DFT results

Q: What does rev-vdW-DF2 give for F substituting for one W atom at a depth of 5.1 Å in Si-terminated tetragonal WSi2(112) (off-site relaxation of F)?
A: The F height above the topmost atoms of the clean surface is -5.62 Å, the displacement Δr of F from its nominal lattice site is 1.13 Å, the closest fluorine–silicon contact distance is 1.73 Å, the Bader net atomic charge Q(F) is -0.95 e and the maximum atomic displacement d_max in the host is 0.23 Å.

Q: What does rev-vdW-DF2 give for F in place of one Ir atom in the top plane of the Ir(111) surface (F relaxes off the site)?
A: The F height above the topmost atoms of the clean surface is 1.46 Å, the displacement Δr of F from its nominal lattice site is 2.27 Å, the closest fluorine–iridium contact distance is 2.15 Å, the Bader net atomic charge Q(F) is -0.57 e and the maximum atomic displacement d_max in the host is 0.08 Å.

Task: estimate the rev-vdW-DF2 result for a substitutional F impurity at a lattice site 4.6 Å beneath the (110) surface of Nb (off-site relaxation of F).
Answer: F height above the topmost atoms of the clean surface -4.61 Å, displacement Δr of F from its nominal lattice site 1.24 Å, closest fluorine–niobium contact distance 2.25 Å, Bader net atomic charge Q(F) -0.83 e and maximum atomic displacement d_max in the host 0.21 Å

Task: estimate the rev-vdW-DF2 result for the fluorine atom adsorbed on the (0001) surface of ruthenium (1.7 × 10¹⁴ F atoms/cm², lowest-energy position).
Answer: F height above the topmost atoms of the clean surface 1.66 Å, closest fluorine–ruthenium contact distance 2.27 Å and Bader net atomic charge Q(F) -0.65 e

Task: estimate the rev-vdW-DF2 result for a single F-for-Sc substitution 4.9 Å under the mixed Al–Sc termination of Al3Sc(111) (off-site relaxation of F).
Answer: F height above the topmost atoms of the clean surface -5.42 Å, displacement Δr of F from its nominal lattice site 1.60 Å, closest fluorine–aluminum contact distance 1.95 Å, Bader net atomic charge Q(F) -1.09 e and maximum atomic displacement d_max in the host 0.19 Å

Task: estimate the rev-vdW-DF2 result for a single F_Si defect 3.1 Å beneath the Si-terminated PtSi(011) surface (lattice parameters b < a < c).
Answer: F height above the topmost atoms of the clean surface -3.26 Å, displacement Δr of F from its nominal lattice site 0.61 Å, closest fluorine–platinum contact distance 2.25 Å, Bader net atomic charge Q(F) -0.68 e and maximum atomic displacement d_max in the host 0.37 Å

Q: What does rev-vdW-DF2 give for F-substituted C54-TiSi2(131) (one Ti site, 4.6 Å below the Si/Ti-terminated surface) (indexed with a < b < c, F off-site after relaxation) (remark: a host atom moved far off its site)?
A: The F height above the topmost atoms of the clean surface is -4.47 Å, the displacement Δr of F from its nominal lattice site is 1.43 Å, the closest fluorine–silicon contact distance is 1.77 Å, the closest fluorine–titanium contact distance is 2.11 Å, the Bader net atomic charge Q(F) is -0.90 e and the maximum atomic displacement d_max in the host is 1.48 Å.

Task: estimate the rev-vdW-DF2 result for F/RhAl(110) (Al–Rh-terminated surface) (1.3 × 10¹⁴ F atoms/cm², lowest-energy position) (remark: has an imaginary mode, so a lower structure may lie near).
Answer: F height above the topmost atoms of the clean surface 1.97 Å, closest fluorine–aluminum contact distance 1.71 Å and Bader net atomic charge Q(F) -0.85 e